Within HSE06+D3(BJ), the point defect v$_\text{Se}^{×}$ (6-fold site) in Sb$_{4}$Se$_{3}$ in R$\bar{3}$m (cell size N$_{atoms}$ = 28) is found to have a computed highest occupied to lowest unoccupied eigenvalue gap of 0.000 eV.

The point defect Fe$_\text{Cu}$ in stannite CZTSe (substituted fraction x = 1/10) was studied in r²SCAN (remark: doubtful: the moment doesn't fit the electron count, so bands are partly filled on this k-mesh), where its computed highest occupied to lowest unoccupied eigenvalue gap equals 0.000 eV.

Within PBEsol, Cd substituting for In (site 2 of 3) in In3Al4As5Sb2 in Cm (1 in 9) is found to have a computed highest occupied to lowest unoccupied eigenvalue gap of 0.000 eV.

Within HSE06, the point defect v$_\text{O}^{×}$ (next to 3 Mn) in Mn$_{3}$ZnO$_{7}$ in R$\bar{3}$ (cell size N$_{atoms}$ = 44) (remark: not the ground state) is found to have a computed highest occupied to lowest unoccupied eigenvalue gap of 1.827 eV, a cell spin magnetic moment of 38 μB and a highest spin magnetic moment among all atomic sites of 3.342 μB.